Calculated properties

Formula; Case; Functional; Remark; NQCC C_Q for ¹⁷O [MHz]
amorphous InGaZnO4 (cooled at 270 K/ps); "O atom (bonded to 2 Ga and 1 Zn; 2.97 Å from the defect) at an O vacancy holding two H (charge +2; as one H on metal and a hydroxyl; the missing O was bonded to 2 In and 2 Ga; nearest metals Ga at 1.8 Å, In at 2.0 Å, Ga at 2.4 Å, In at 2.6 Å and In at 3.7 Å)"; HSE06 on r²SCAN geometries; "such values missed their lab check; a learned potential made the glass"; 5.19